Simulation summary

In2Po5, tin replacing indium (SnIn) in a sheet, 1 in 10 by r2SCAN -> WF 4.2 eV